Simulation summary

amorphous Ga-Zn oxide (Ga:Zn = 1:2), Zn atom (bonded to 4 O at 1.92 to 2.11 Å), defect-free, quenched sample 6
functional: r²SCAN with semicore states
remark: such values missed their lab check; a learned potential made the glass
quadrupole coupling C_Q of ⁶⁷Zn: -19.2 MHz

amorphous In-Zn oxide (In:Zn = 1:3), Zn atom (bonded to 4 O; 3.10 Å from the defect) at an O vacancy (charge +2; the missing O was bonded to 1 In and 3 Zn; nearest metals Zn at 2.2 Å, Zn at 2.4 Å, Zn at 2.4 Å, In at 2.6 Å and Zn at 3.1 Å)
functional: LAK on r²SCAN geometries
remark: such values missed their lab check; a learned potential made the glass; the sign means little, as η is near 1
quadrupole coupling C_Q of ⁶⁷Zn: 20.7 MHz

amorphous oxide of In and Zn in the atomic ratio 1:5, Zn atom (bonded to 4 O at 1.94 to 2.00 Å) (the higher in coupling of 2 such), pristine structure from quench run 3
functional: LAK on r²SCAN geometries
remark: such values missed their lab check; a learned potential made the glass
quadrupole coupling C_Q of ⁶⁷Zn: 17.7 MHz

a-In–Ga–Zn–O with cation ratio In:Ga:Zn = 1:3:6, Zn atom (bonded to 4 O and 1 H; to 4 O without the defect; 2.22 Å from the defect) at an O vacancy with one H 4.0 Å away (charge -1; as H on metal; the missing O was bonded to 2 Ga and 2 Zn; the metals nearest to the vacant site are Ga at 1.3 Å, Zn at 1.8 Å, Zn at 2.0 Å, Zn at 3.1 Å and Ga at 3.6 Å)
functional: DFT-r2SCAN
remark: such values missed their lab check; a learned potential made the glass; metals trap two of the electrons, and in HSE06 such forms are almost never as stable as charge +1; includes a lasting rearrangement of the glass
quadrupole coupling C_Q of ⁶⁷Zn: 21.6 MHz
field-gradient asymmetry η: 0.72

amorphous oxide of Ga and Zn in the atomic ratio 1:5, Zn atom (bonded to 5 O at 1.99 to 2.14 Å), pristine structure from quench run 5
functional: LAK on r²SCAN geometries
remark: such values missed their lab check; a learned potential made the glass
quadrupole coupling C_Q of ⁶⁷Zn: 19.6 MHz

amorphous In-Zn oxide (In:Zn = 2:1), Zn atom (neighbours O at 1.93, 1.94 and 2.06 Å; H at 1.74 Å; nearest metal Zn at 2.85 Å; 1.74 Å from the defect) at interstitial H (charge -1; as H on metal; nearest metals Zn at 1.7 Å, In at 1.9 Å, Zn at 2.8 Å, Zn at 3.0 Å and Zn at 3.4 Å)
functional: LAK on r²SCAN geometries
remark: such values missed their lab check; a learned potential made the glass; usually not the lowest form at this charge; includes a lasting rearrangement of the glass
quadrupole coupling C_Q of ⁶⁷Zn: -25.1 MHz
field-gradient asymmetry η: 0.51

a-In–Ga–Zn–O with cation ratio In:Ga:Zn = 5:1:6, Zn atom (bonded to 4 O at 1.88 to 2.03 Å), pristine structure from quench run 6
functional: r²SCAN with semicore states
remark: such values missed their lab check; a learned potential made the glass
quadrupole coupling C_Q of ⁶⁷Zn: -22.8 MHz

amorphous Ga-Zn oxide (Ga:Zn = 2:1), Zn atom (bonded to 4 O; 3.87 Å from the defect) at an O vacancy (charge 0; the missing O was bonded to 2 Ga and 1 Zn; nearest metals Ga at 1.2 Å, Ga at 1.5 Å, Zn at 2.7 Å, Ga at 3.5 Å and Zn at 3.6 Å)
functional: LAK on r²SCAN geometries
remark: such values missed their lab check; a learned potential made the glass; includes a lasting rearrangement of the glass
quadrupole coupling C_Q of ⁶⁷Zn: 27.8 MHz

amorphous oxide of Ga and Zn in the atomic ratio 1:1, Zn atom (bonded to 4 O; 3.87 Å from the defect) at an O vacancy holding one H (charge -1; as H on metal; the missing O was bonded to 1 Ga and 3 Zn; nearest metals Zn at 1.7 Å, Ga at 1.7 Å, Zn at 1.8 Å, Zn at 2.1 Å and Zn at 3.7 Å)
functional: HSE06 on r²SCAN geometries
remark: such values missed their lab check; a learned potential made the glass; it may ionize in a larger cell; metals trap two of the electrons
quadrupole coupling C_Q of ⁶⁷Zn: 19.1 MHz

amorphous oxide of In and Zn in the atomic ratio 1:1, Zn atom (bonded to 4 O; 3.62 Å from the defect) at an O vacancy holding two H (charge +2; as one H on metal and a hydroxyl; the missing O was bonded to 3 In and 1 Zn; nearest metals Zn at 1.8 Å, In at 2.2 Å, In at 2.3 Å, In at 2.8 Å and In at 3.0 Å)
functional: DFT-r2SCAN
remark: such values missed their lab check; a learned potential made the glass
quadrupole coupling C_Q of ⁶⁷Zn: 38.4 MHz
field-gradient asymmetry η: 0.62

amorphous oxide of In and Zn in the atomic ratio 1:2, Zn atom (bonded to 4 O; to 5 O without the defect; 2.20 Å from the defect) at interstitial H (charge -1; as a hydroxyl; nearest metals Zn at 2.2 Å, Zn at 2.2 Å, Zn at 2.6 Å, In at 2.7 Å and In at 2.9 Å)
functional: LAK on r²SCAN geometries
remark: such values missed their lab check; a learned potential made the glass; it may ionize in a larger cell; metals trap two of the electrons, and in HSE06 such forms are almost never as stable as charge +1; the sign means little, as η is near 1
quadrupole coupling C_Q of ⁶⁷Zn: 21.0 MHz

a-In–Ga–Zn–O with cation ratio In:Ga:Zn = 2:1:3, Zn atom (neighbours O at 1.99, 2.01 and 2.06 Å; H at 1.56 Å; nearest metal Zn at 3.03 Å; 1.56 Å from the defect) at an O vacancy holding two H (charge 0; as two H on metals; the missing O was bonded to 3 In and 1 Zn; nearest metals In at 2.0 Å, In at 2.1 Å, Zn at 2.5 Å, In at 2.6 Å and Zn at 3.2 Å)
functional: HSE06 on r²SCAN geometries
remark: such values missed their lab check; a learned potential made the glass
quadrupole coupling C_Q of ⁶⁷Zn: -25.1 MHz
field-gradient asymmetry η: 0.81